First-principles data

1. bare Si(001)-2×1, band of the antisymmetric Si-H stretch of SiH3 bonded to Si (2 modes per cell) at the reacting site after the step SiH4(g) → SiH3* + H* (at the two atoms of one dimer (bare Si and bare Si)), in-plane cell area of 2.4 nm²: GGA-PBEsol (remark: not checked against measurements; the product may have lower forms) infrared intensity (per cell, field normal to the surface) 10 km/mol